{"compound": "SiPtO4", "space_group": "P2/m, monoclinic", "method": "PBEsol", "mean distance from the Si site to its 6 nearest neighbours [Å]": 1.810}
{"compound": "Y2Co2RhSi", "space_group": "C2/m", "method": "PBEsol", "mean distance from the Si site to its 6 nearest neighbours [Å]": 2.449}